Calculated properties

ScZn2 (space group P6_3/mmc, hexagonal), Mg dopant on a Zn site (6-fold site), 1 in 24 by r²SCAN → lattice constant a 5.239 Å, lattice constant c 8.450 Å, mean distance from the doped site to its 6 nearest neighbours 2.669 Å, change in volume per atom 1.315 %